First-principles data

Ba2Ca(BO3)2 [C2/m], (001) slab, Ba termination above 2 O, from the bulk band edges | r2SCAN | ionization energy: 4.29 eV
La3RhO6 [R-3], (14-50) slab, LaO2 termination above LaRhO2, from the bulk band edges | HSE06 | ionization energy: 4.49 eV
In2GeTe [I-42d], (101) slab, half a layer of In termination above Te, from the bulk band edges | HSE06 | ionization energy: 4.87 eV
SrFe3O(PO4)3 [P2_1/m], (001) slab, O termination above O and 2 O, from the bulk band edges | HSE06 | ionization energy: 9.45 eV
Cu2MgIn2S5 [Cm], (20-1) slab, half a layer of Cu termination above S and In, from the bulk band edges | r2SCAN | ionization energy: 4.47 eV
Cr2Te4O11 [P2_1/c], (100) slab, O termination above Te, O and O, from the bulk band edges | HSE06 | ionization energy: 7.44 eV
SnSiS3 [P21/c], (010) surface, ending in S over Sn, from the bulk band edges | HSE06 | ionization energy: 6.09 eV
Li3RhH6 [Pnma], (101) slab, H (out of LiH) termination above Li, Li (out of LiH) and 2 H, from the bulk band edges | r2SCAN | ionization energy: 5.53 eV
SrNiF6 [R-3m], (11-20) slab, 2 F termination above SrNiF2, from the bulk band edges | HSE06 | ionization energy: 10.95 eV
AgCrHfS4 [Imma], (110) surface, ending in half a plane of Ag over S, from the bulk band edges | r2SCAN | ionization energy: 5.64 eV
LaMn2O5 [Pbam], (100) surface, ending in LaO2 over MnO2, from the bulk band edges | HSE06 | ionization energy: 5.95 eV
Cu2HgSiTe3Se [Cm], (11-1) surface, ending in half a plane of Hg over Se, from the bulk band edges | HSE06 | ionization energy: 4.99 eV